{"formula": "K1 Mn1 Te2", "sg": "I4̄m2, tetragonal", "case": "(100) face, 6.4 Å thick", "xc": "DFT-PBEsol", "net moment [μB per atom]": 1.00}
{"formula": "FeCo2Pt3Ni2", "sg": "P4mm", "case": "(110) surface, 9.4 Å film", "xc": "DFT-PBEsol", "net moment [μB per atom]": 1.11}
{"formula": "Fe1 Na1 P1", "sg": "P4/nmm, tetragonal", "case": "(100) face, 11.3 Å thick", "xc": "DFT-PBEsol", "net moment [μB per atom]": 0.17}
{"formula": "Ni7 Pt3", "sg": "Pmm2, orthorhombic", "xc": "hybrid DFT (HSE06)", "net moment [μB per atom]": 0.76}